formula & symmetry & system & functional & remark & vacuum work function [eV] & observed \\
\hline
FeCoNi & P3m1 & (11-20) surface, 3.7 Å film & DFT (r2SCAN) & - & 4.1 & - \\
V & - & (110) film, about 11 Å thick, with W for the outermost V & DFT (LDA) & - & 5.3 & - \\
CaSi & - & (100) film, about 11 Å thick, with Y for the outermost Ca & DFT (LDA) & - & 3.9 & - \\
(001) ordered CoGe$_{0.5}$Si$_{0.5}$ surface & P2$_{1}$ & 13.5 Å thick layer & DFT (r2SCAN) & - & 4.6 & - \\
arsenolamprite (arsenic) & - & two-dimensional structure, 2-layer & PBEsol+D3(BJ) & - & 4.2 & As (R-3m): work function = 4.79 eV (photoelectric) \\
tungsten diarsenide (WAs$_{2}$) & C2/m & (100) face, 12.0 Å thick layer & WC & - & 4.7 & - \\
(10-11) t-tellurium surface & - & 12.8 Å thick layer & WC & - & 4.7 & Te (P3121): work function = 4.7 eV (contact potential) \\
GeSb2Se4 & R3m & sheet, 2 layers & r²SCAN+rVV10 & doubtful & 4.5 & - \\
(001) pyrite-type platinum diantimonide surface & - & 9.8 Å thick layer & DFT (r2SCAN) & - & 4.8 & - \\
rammelsbergite (nickel diarsenide) & Pnnm & (100) face, 7.0 Å thick layer & DFT-PBEsol & - & 4.9 & - \\
titanium monosilicide (TiSi) & - & thin (001)-oriented layer, approximately 10 Å thick, with Al on the outermost Si sites & DFT (LDA) & doubtful & 4.4 & - \\
dimanganese arsenide (Mn$_{2}$As) & - & thin (100)-oriented layer, around 7 Å in thickness & DFT-PBE & - & 4.1 & - \\
(110) B2 PdAl surface & Pm-3m & 6.5 Å thick layer & DFT-PBEsol & - & 4.8 & - \\
(010) Fe$_{5}$Co surface & Cmmm & 12.0 Å thick layer & DFT-PBEsol & - & 5.0 & - \\
MoFe2B4 & Immm & (001) surface, 18.9 Å film & DFT-PBE & - & 4.4 & - \\
silver indium telluride (AgInTe$_{2}$) & R-3m & (11-20) face, 6.3 Å thick layer & optB88-vdW & - & 4.8 & - \\